Computed values

| crystal | system | theory | remark | Fermi contact term for ⁶⁹Ga [MHz] | axial hyperfine coupling constant b of ⁶⁹Ga (with A∥ = a + 2b) [MHz] |
|---|---|---|---|---|---|
| monoclinic Ga2O3 | In_Ga–Mg_Ga pair, charge 0, spin 1/2, on the Ga site with 6 O at a mean 2.00 Å and the Ga site with 6 O at a mean 2.00 Å, about C1 symmetry, nucleus: Ga with 6 O at 1.93 to 2.09 Å, 2.09 Å from the atom with the most spin | PBEsol on HSE06 geometries | the isotropic part lacks core polarization | -39.0 | 0.34 |
| cubic GaAs | point defect W_i, charge +2, spin 1, about C3v symmetry, nucleus: Ga with 4 As at 2.44 to 2.50 Å, 4.69 Å from the atom with the most spin, mean of 3 alike | PBEsol on HSE06 geometries | the isotropic part lacks core polarization | -6.42 | -0.29 |
| wurtzite GaN | point defect Rh_i, charge +1, spin 1, about C3v symmetry, nucleus: Ga with 4 N at 1.92 to 1.94 Å, 4.12 Å from the atom with the most spin, mean of 3 alike | PBEsol on HSE06 geometries | the isotropic part lacks core polarization | 96.2 | 5.81 |